First-principles data

With PET-OMAD-S (machine-learned potential), we obtain for Ge at the Ga position (next to 1 Ga and 3 Pt) in Ga3PtY3 (P-1) (substituted fraction x = 1/12) a ΔE_sub of -0.2 eV.
With LDA, we obtain for Ba at the Rb position (next to 4 Au and 2 Br) in AuRb3Br2 (I4/mmm) (substituted fraction x = 1/15) (remark: doubtful: it includes the strain energy of another functional's geometry) a ΔE_sub of -0.9 eV.
Calculations on W at the Mg position in Mg2C3 (C2/m) (substituted fraction x = 1/16) with r²SCAN yield a ΔE_sub of 3.2 eV.
With GAM, we obtain for As at the S position (site 4 of 7) in In8SeS7 (Pm) (substituted fraction x = 1/14) (remark: doubtful: it includes the strain energy of another functional's geometry) a ΔE_sub of 2.2 eV.
Calculations on B at the C position (next to 4 Hf and 2 Zr) in Zr2HfC3 (I4/mmm) (substituted fraction x = 1/15) with HSE (remark: doubtful: it includes the strain energy of another functional's geometry) yield a ΔE_sub of 1.4 eV.
With PET-MAD-S 1.6 (machine-learned potential), we obtain for vanadium at the Ta position (next to 7 Mo and 7 Ta) in Mo2Ta3 (R-3m) (substituted fraction x = 1/21) a ΔE_sub of 0.1 eV.
Calculations on Pb at the Sb position (next to 6 Se) in ScSbSe2Te (P1) (substituted fraction x = 1/6) with BEEF-vdW (remark: doubtful: it includes the strain energy of another functional's geometry) yield a ΔE_sub of -0.1 eV.
With SevenNet-l3i5 (machine-learned potential), we obtain for Zr at the Sc position (next to 1 Pd, 4 Rh and 3 Zn) in ZnPdRh2Sc4 (R-3m) (substituted fraction x = 1/16) a ΔE_sub of 0.4 eV.
Calculations on In at the Mg position in Au2YMg (P6_3/mmc) (substituted fraction x = 1/8) with PET-OMat-S (machine-learned potential) yield a ΔE_sub of 0.3 eV.
Calculations on Mo at the Zr position in Ru3ZrC (Pm-3m) (substituted fraction x = 1/8) with r2SCAN-L (remark: doubtful: it includes the strain energy of another functional's geometry) yield a ΔE_sub of 2.9 eV.
Calculations on Mo at the vanadium position in Ga4V2Mg (I4/mmm) (substituted fraction x = 1/8) with r²SCAN (remark: doubtful: the cells may be in different spin or electronic states, so their differences needn't come from the stated change) yield a ΔE_sub of -1.1 eV.
Calculations on Si at the Ga position in Ga2Pt9Cr (P4/mmm) (substituted fraction x = 1/8) with r2SCAN+rVV10 (remark: doubtful: it includes the strain energy of another functional's geometry) yield a ΔE_sub of 0.3 eV.
With BEEF-vdW, we obtain for As at the Se position (site 8 of 8) in Zn5Pb5Se8Te2 (P1) (substituted fraction x = 1/16) (remark: doubtful: it includes the strain energy of another functional's geometry) a ΔE_sub of 1.7 eV.
Calculations on I at the S position (site 2 of 4) in GaIn7Se4S4 (P3m1) (substituted fraction x = 1/12) with PET-OMAD-S+D3(BJ) (machine-learned potential) yield a ΔE_sub of 0.9 eV.
Calculations on Ga at the Si position (site 3 of 4) in SnGeSi4N8 (Pm) (substituted fraction x = 1/8) with MACE-MPA-0 (machine-learned potential) yield a ΔE_sub of 3.1 eV.
With r²SCAN, we obtain for Au at the Zn position (site 3 of 3) in Zn3Hg2S5 (Cm) (substituted fraction x = 1/9) a ΔE_sub of 2.9 eV.
With PBEsol+D3(BJ), we obtain for Mg at the Sb position in AgBaSbSe3 (P2_1/m) (substituted fraction x = 1/4) (remark: doubtful: it includes the strain energy of another functional's geometry) a ΔE_sub of -1.5 eV.
Calculations on Sb substituting for Te (site 3 of 4) in MgCd5S2Te4 (P3m1) (1 in 12) with HSE (remark: doubtful: it includes the strain energy of another functional's geometry) yield a ΔE_sub of 1.9 eV.
Calculations on Bi at the Mo position in Al5Mo (R-3c) (substituted fraction x = 1/8) with OFR2 (remark: doubtful: it includes the strain energy of another functional's geometry) yield a ΔE_sub of 5.1 eV.
Calculations on Ga substituting for Al (5-fold site) in BaAuAl6 (P4/mmm) (1 in 24) with r2SCAN+SOC yield a ΔE_sub of -0.5 eV.
Calculations on Ti at the Mn position in MnCrAs (P4/nmm) (substituted fraction x = 1/8) with GGA-PBEsol (remark: doubtful) yield a ΔE_sub of -1.3 eV.
With r2SCAN+D3(BJ), we obtain for Ge at the Se position in skippenite (Bi2Se2Te) (substituted fraction x = 1/14) a ΔE_sub of 2.3 eV.
With GGA-PBEsol, we obtain for Pb substituting for V in α-V2O5 (Pmmn) (1 in 8) a ΔE_sub of 7.9 eV.
Calculations on Sn substituting for As (site 2 of 2) in Ca8As5S (I-4) (1 in 10) with r²SCAN yield a ΔE_sub of 1.7 eV.